{"compound": "Ca3CTe", "space_group": "Pm-3m, No. 221", "method": "PBEsol", "remark": "doubtful", "longitudinal wave velocity of the polycrystalline aggregate [km/s]": 5.240, "vt (polycrystal) [km/s]": 3.208, "Debye temperature (elastic) [K]": 363.6}